First-principles data

1. Sb4S4BrI3 [Pm], +0.5% uniaxial strain along [001]: HSE06@PBE (remark: doubtful: the step to a band edge, which was taken from another method's bands, may not hold here) theoretical smallest direct gap 2.241 eV
2. TiSiO4 [P2, monoclinic]: hybrid DFT (HSE06) theoretical smallest direct gap 5.789 eV